DFT results

- dicalcium germanate (No. 70), In-for-Ge substitution, 1 out of 4: v2-sregTM net spin moment of the cell 1 μB, largest spin moment on one atom 0.160 μB
- wurtzite zinc telluride, Sc-for-Zn substitution, 1 out of 18: DSH (remark: doubtful) net spin moment of the cell 1 μB
- In5GaP2Sb4 (Pmm2), Mg substituting for In (site 4 of 5), 1 in 10: r2SCAN meta-GGA (remark: doubtful) net spin moment of the cell 0.254 μB, largest spin moment on one atom 0.055 μB
- HfVCo₄ (No. 216), Zr-for-Hf substitution, 1 out of 4: r2SCAN meta-GGA (remark: doubtful) net spin moment of the cell 28.56 μB
- zinc orthosilicate (No. 164), N-for-O substitution (4-fold site), with 6.25% nitrogen: DFT-LDA net spin moment of the cell 1 μB, largest spin moment on one atom 0.515 μB
- L12 uranium trialuminide, Sn-for-Al substitution, 1 out of 24: HSE06 hybrid DFT (remark: not the ground state; doubtful) net spin moment of the cell 23.71 μB
- CsMnF₄ (No. 85), Zn-for-Mn substitution, 1 out of 4: TM net spin moment of the cell 11 μB, largest spin moment on one atom 3.536 μB
- K₂MnSe₂ (No. 72), neutral K vacancy, 30-atom host supercell: DFT-LDA (remark: not the ground state) net spin moment of the cell 29 μB, largest spin moment on one atom 4.375 μB
- Al₂B₅N₇ (No. 8), neutral Al vacancy, 70-atom host supercell: AK13 net spin moment of the cell 3 μB, largest spin moment on one atom 0.638 μB
- MgPbSSe (No. 187), P-for-S substitution (next to 6 Mg), 1 out of 8: HSE06 hybrid DFT (remark: doubtful) net spin moment of the cell 0.500 μB, largest spin moment on one atom 0.168 μB
- Sr₂CuO₂At (No. 166), Co-for-Cu substitution, 1 out of 4: v2-sregTM net spin moment of the cell 2.001 μB, largest spin moment on one atom 1.846 μB
- TiSnS2Se2 (P3m1), P substituting for Se (site 3 of 4), 1 in 16: r²SCAN+D3(BJ) (remark: doubtful: the moment doesn't fit the electron count, so bands are partly filled on this k-mesh) net spin moment of the cell 0.779 μB, largest spin moment on one atom 0.202 μB